Simulation summary

rhodium silicide in Pnma, migration of the sulfur interstitial, S onto a Si site with Si ejected, highest saddle for 3D transport, S with 5 Rh and 3 Si nearest neighbours / r2SCAN / vibrational energy ħω of S in the fixed host (lower of two modes across the path): 37 meV / vibrational energy ħω of S in the fixed host (higher of two modes across the path): 56 meV
WSi2 in I4/mmm, S migration by the interstitial mechanism, at the highest saddle for diffusion within the (001) plane, S next to 2 Si and 3 W / r2SCAN / vibrational energy ħω of S in the fixed host (lower of two modes across the path): 55 meV / vibrational energy ħω of S in the fixed host (higher of two modes across the path): 79 meV